Compound; Case; Theory; Remark; Effective coordination number of Ga; Mean bond length of Ga [Å]; Effective coordination number of Hf; Mean bond length of Hf [Å]; Effective coordination number of Zr; Mean bond length of Zr [Å]
tetragonal (P42/nmc) Hf0.5Zr0.5O2:Ga with Ga at a cation-site fraction of 6.25% and compensating V_O at an O-site fraction of 1.56%; in-plane lattice fixed to the polar phase's (111) plane at -2% biaxial strain, most stable orientation of this phase, one Hf15Zr15Ga2O63 special quasirandom structure; r²SCAN+rVV10; the tetragonal cell is distorted, and is tetragonal only on average; 4.1; 1.889; 6.3; 2.117; 6.6; 2.144